Simulation summary

crystal	symmetry	method	specific surface energy [J/m^2]
OsTi₅(150) surface	Cmmm	r²SCAN	2.2